First-principles data

DFT-r2SCAN predicts that As substituting for Ge at an intrinsic stacking fault (ISF) on (111) in germanium (space group Fd-3m, cubic) (defect charge of +1) (remark: not checked against measurements) has a segregation energy at the site closest to the fault plane (negative = bound) of -0.032 eV.
DFT-r2SCAN gives Sc substituting for Al at the (112) antiphase boundary in ruthenium aluminide (space group Pm-3m, cubic) (fault vector 1/2[11-1], slid laterally off the ideal configuration) (remark: not checked against measurements) a segregation energy at the site closest to the fault plane (negative = bound) of -0.272 eV.
PBEsol on rescaled r2SCAN geometries (VASP) gives Al substituting for Si at an intrinsic stacking fault (ISF) on (111) in silicon (space group Fd-3m, cubic) (defect charge of -1) (remark: not checked against measurements) a segregation energy at the site closest to the fault plane (negative = bound) of -0.050 eV.
RPBE on r2SCAN geometries predicts that Co on Al's site at the coherent twin boundary on (111) in Al (space group Fm-3m) (remark: not checked against measurements) has a segregation energy at the site closest to the fault plane (negative = bound) of 0.040 eV and a minimum segregation energy among sites near the fault, negative if attractive of -0.021 eV.
PBEsol on r2SCAN geometries predicts that Na substituting for Zn at a prismatic stacking fault (PSF) on (11-20) in zinc oxide (space group P63mc, hexagonal) (displacement vector 1/2[1-101], charge state -1) (remark: not checked against measurements) has a segregation energy at the site closest to the fault plane (negative = bound) of -0.131 eV.
DFT-r2SCAN predicts that In on Ta's site at the top of the slip by 1/2[1-11] on (110) in Ta (space group Im-3m) (remark: not checked against measurements) has a segregation energy at the site closest to the fault plane (negative = bound) of 0.016 eV and a change in fault energy per 1% of sites, estimated for a dilute random solid solution of 9.6 mJ/m².
HSE06 on r2SCAN geometries predicts that Ge on N's site at the I2 stacking fault on (0001) in InN (space group P63mc) (charge -1) (remark: not checked against measurements) has a dopant segregation energy at the site closest to the fault plane, taken from the side of the polar fault with the lower dopant energy, negative values meaning segregation is favored of -0.105 eV.
PBEsol on r2SCAN geometries predicts that tungsten on the tantalum sublattice at the (0001) stacking fault in tantalum disilicide (space group P6222, hexagonal) (1/6[2-1-10] translation across the fault plane) (remark: not checked against measurements) has a segregation energy at the site closest to the fault plane (negative = bound) of -0.001 eV and a minimum segregation energy among sites near the fault, negative if attractive of -0.076 eV.
r2SCAN+rVV10 on rescaled rev-vdW-DF2 geometries gives Mo substituting for one Si atom at a depth of 1.5 Å in Si-terminated IrSi(011) (b < a < c setting) (remark: the same calculation in rev-vdW-DF2 missed its lab check on pure metals; a whole plane shifted sideways, so it may depend on the slab's size; reference state: a whole plane shifted sideways, so it may depend on the slab's size) an impurity segregation energy, E(this site) − E(same site type 4.5 Å deep) of -0.02 eV.
HSE06 on r2SCAN geometries (VASP) predicts that Ca substituting for Ga at an intrinsic stacking fault (ISF) on (111) in gallium arsenide (space group F-43m, cubic) (defect charge of -1) (remark: not checked against measurements; uncertain by about 0.005 eV from the potential step across the fault) has a dopant segregation energy at the site closest to the fault plane, taken from the side of the polar fault with the lower dopant energy, negative values meaning segregation is favored of -0.166 eV.
BEEF-vdW on rescaled rev-vdW-DF2 geometries gives one Zn atom filling a single Si vacancy 3.0 Å beneath the Co/Si-terminated (100) facet of CoSi (remark: the same calculation in rev-vdW-DF2 missed its lab check on pure metals) an impurity segregation energy, E(this site) − E(same site type 4.4 Å deep) of 0.02 eV.
PBEsol on r2SCAN geometries predicts that Pd substituting for Rh at an intrinsic stacking fault (ISF) on (111) in rhodium (space group Fm-3m, cubic) (remark: not checked against measurements) has a segregation energy at the site closest to the fault plane (negative = bound) of -0.025 eV.